- uncovered (100) face of copper, adsorbed product of the step AlMe3 → AlMe2* + Me*, θ = 0.99 nm⁻²: r2SCAN on r2SCAN+rVV10 geometries (remark: the product may have lower forms) post-adsorption work function φ 4.27 eV
- monoclinic Ga₂O₃, Ti–O defect pair (Ti_Ga–Oᵢ), charge +1, on the Ga site with 6 O at 1.94 to 2.07 Å and the O site with 3 Ga at 1.84 to 1.94 Å, atom: Ga with 5 O at 1.81 to 2.08 Å, 2.1 Å from the defect: r2SCAN ΔSCF (remark: such values missed their lab check, which had only other elements) Ga 2p core-level shift relative to the same site in the perfect crystal 0.83 eV, ΔEB(Ga 2p) relative to the perfect-crystal Ga site average 0.87 eV, initial-state component of the gallium 2p XPS chemical shift, referenced to the same crystallographic site in the defect-free host 0.81 eV, final-state term of the Ga 2p CLS (referenced to the equivalent site in the defect-free bulk) 0.02 eV